Simulation summary

formula; space group; system; method; remark; result
Zr2AgC; No. 194; -0.5% (0001) biaxial strain; DFT (LDA); -; electronic density of states near the Fermi level (within about 0.2 eV) 0.783 states/eV per atom
HfVTe4; -; sheet; DFT-PBE; doubtful: the average over energy may be far from the value at the Fermi level itself, and can even change the other way; electronic density of states near the Fermi level (within about 0.2 eV) 0.503 states/eV per atom
LiAg7; Fm-3m; +1.5% shear strain between [001] and [110]; DFT-PBEsol; doubtful: the k-mesh, or the interpolation on it, may be too coarse; electronic density of states near the Fermi level (within about 0.2 eV) 0.285 states/eV per atom
Li3Zn; No. 225; -; vdW-DF2; -; "electronic density of states near the Fermi level (within about 0.2 eV) 0.451 states/eV per atom; mean magnitude of the group velocity on the Fermi surface 7.488 10⁵ m/s; polycrystalline shear modulus in the Voigt-Reuss-Hill approximation 8.04 GPa; E_VRH 21.74 GPa; second-order elastic constant C11 27.65 GPa; second-order elastic constant C12 22.80 GPa"